PBE0 gives layered hexagonal scandium nitride a calculated direct band gap of 2.987 eV. When ScN (rock-salt, Fm-3m) is measured, the smallest direct gap is 2.1 eV.

DFT-PBEsol gives germanium monosulfide (GeS) (#160) ((0001) in-plane biaxial strain of -1.5%) (remark: doubtful; without LO-TO splitting) a highest-frequency Γ mode without LO–TO splitting of 159 cm^-1.

DFT-PBEsol predicts that ZrHfSe4 (#119) (-1.5% [001] uniaxial strain) has a lowest optical-branch frequency at the BZ center (negative for an imaginary mode) of 27.57 cm^-1.

RPBE predicts that GeSi3O8 (C2) has a harmonic average of the effective mass of holes over crystal directions of 2.463 m₀.